We ran r2SCAN+D3(BJ) on a two-dimensional crystal of MgSn3O4 (space group No. 12) (2 layers) and found that its hole effective mass m_h* harmonically averaged over directions is 1.020 m_e.

When Zr2Ni2InSb (space group No. 122) is calculated with r²SCAN (remark: doubtful), the hole effective mass m_h* harmonically averaged over directions is 0.744 m_e.

We ran GGA-PBEsol on Ag2Al6As3PTe4 (space group No. 42) and found that its hole effective mass m_h* harmonically averaged over directions is 0.632 m_e and its formation energy referenced to the P-4m2 phases of AgAl3As2Te2 and AgAl3P2Te2 is 0.707 meV atom⁻¹.

We ran r²SCAN on CsTl2NbTe3Se (space group No. 8) and found that its hole effective mass m_h* harmonically averaged over directions is 0.536 m_e and its formation energy referenced to the I-42m phases of CsTl2NbTe4 and CsTl2NbSe4 is -2.446 meV atom⁻¹.

We ran r2SCAN+D4 on SrCuO6I (space group No. 149) (remark: doubtful) and found that its hole effective mass m_h* harmonically averaged over directions is 4.325 m_e.

We ran GGA-PBEsol on Ag2Al2S3O (space group No. 5) and found that its hole effective mass m_h* harmonically averaged over directions is 1.855 m_e and its highest Γ-point phonon frequency of the simulation cell is 906.0 cm-1.

We ran HSE06 on Al6AsN5 (space group No. 157) (remark: doubtful) and found that its hole effective mass m_h* harmonically averaged over directions is 1.603 m_e.

When BiSb3Se8 (space group No. 1) is calculated with MS-PBEl, the hole effective mass m_h* harmonically averaged over directions is 0.340 m_e.

When Y2Sc6AlGaN10 (space group No. 5) is calculated with r²SCAN, the hole effective mass m_h* harmonically averaged over directions is 0.413 m_e.

We ran mBJ on PbMgAsO4F (space group No. 15) and found that its hole effective mass m_h* harmonically averaged over directions is 2.241 m_e.

We ran MS0 on CsAuSe2S (space group C2/c) (remark: doubtful) and found that its hole effective mass m_h* harmonically averaged over directions is 1.058 m_e.

When KS (dipotassium disulfide) (space group No. 189) is calculated with GGA-PBEsol, the hole effective mass m_h* harmonically averaged over directions is 1.735 m_e.

When Cs3Ag3AsP (space group No. 160) is calculated with PBEsol+D3(BJ), the hole effective mass m_h* harmonically averaged over directions is 1.000 m_e.

We ran r²SCAN on Li3PSO3 (space group No. 8) and found that its hole effective mass m_h* harmonically averaged over directions is 2.144 m_e.

We ran SOGGA on a two-dimensional crystal of HfSnPtSe6 (space group No. 146) (1 layer) and found that its hole effective mass m_h* harmonically averaged over directions is 0.322 m_e.

When InGa3Al2AsSb5 (space group No. 1) is calculated with r²SCAN, the hole effective mass m_h* harmonically averaged over directions is 0.106 m_e and the formation energy referenced to the C2 phases of Ga4Al2AsSb5 and In4Al2AsSb5 is 9.571 meV atom⁻¹.

We ran HSE06+D3(BJ) on SbNS (space group No. 14) and found that its hole effective mass m_h* harmonically averaged over directions is 0.398 m_e.

We ran GGA-PBEsol on Cs2YbBrCl3 (space group Immm) (remark: doubtful) and found that its hole effective mass m_h* harmonically averaged over directions is 8.251 m_e.

When SrCuBiS3 (space group P21/m) is calculated with HLE16 (remark: doubtful), the hole effective mass m_h* harmonically averaged over directions is 1.845 m_e.

We ran r2SCAN+D3(BJ)-ATM on a two-dimensional crystal of ZrF4 (zirconium tetrafluoride) (space group No. 68) (1 layer) and found that its hole effective mass m_h* harmonically averaged over directions is 1.935 m_e.

When ordered PbS0.25Te0.75 (space group No. 2) is calculated with GGA-PBEsol (remark: doubtful), the hole effective mass m_h* harmonically averaged over directions is 0.107 m_e.

When LiCu2TaSe4 (space group P-42m) is calculated with GGA-PBEsol (remark: doubtful), the hole effective mass m_h* harmonically averaged over directions is 0.658 m_e.

We ran GGA-PBEsol on Mg2AgGaSe2S2 (space group No. 42) (remark: doubtful: two programs disagree under PBEsol) and found that its hole effective mass m_h* harmonically averaged over directions is 1.914 m_e.

We ran r²SCAN on BaInAgSSe2 (space group No. 63) and found that its hole effective mass m_h* harmonically averaged over directions is 0.872 m_e.